Computed values

Compound & Symmetry & Functional & Result \\
\hline
orthorhombic Ir3RhV2 & Cmmm & r2SCAN & mean spins with what they induce (V) 0.42 μB \\
ScZrCo2 & Fm-3m & r2SCAN & elastic constant (C11) 228 GPa; elastic constant (C12) 69.6 GPa; elastic constant (C44) 68.8 GPa \\